DFT results

Compound & Space group & Functional & E$_{form}$ [eV/atom] \\
\hline
Cd$_{2}$HgAsI$_{3}$ & Pm & DFT (PBEsol) & -0.47 \\